At the rev-vdW-DF2 level, the band of the bend of OH bonded to two Al (mixed with the Al-O stretch of OH bonded to two Al; the 3rd highest in wavenumber of 3 such; one mode per cell) at the reacting site after the step Ru(chd)(CO)3 → Ru(chd)(CO)2* + CO (chd = 1,3-cyclohexadiene) on hydroxylated α-Al2O3(0001) surface with 15.3 bridging OH groups per nm² (cell covering 1.4 square nanometres) (remark: such values missed their lab check in r2SCAN+rVV10; the product may have lower forms; less sure, as it couples to atoms that were held) shows a harmonic vibrational frequency of 651 cm-1.